Calculated properties

According to PBEsol on r2SCAN geometries, Re_i migration in tetragonal TiAlN2 (#141) (an ordered alloy) (remark: not checked against measurements) has an E_m (3D) of 1.43 eV and a highest saddle-point energy along the Re diffusion path relative to bulk Re of 12.45 eV.
At the PBEsol on r2SCAN geometries level, beryllium diffusion by exchange with a vacancy in hexagonal Re (#194) (on Re's site, paired with a vacancy of Re) (remark: not checked against measurements) shows an E_m (3D) of 1.54 eV, an energy of the highest solute–vacancy exchange transition state above the lowest-energy solute–vacancy pair of 1.19 eV and a vacancy–solute binding energy, positive for attraction of 0.15 eV.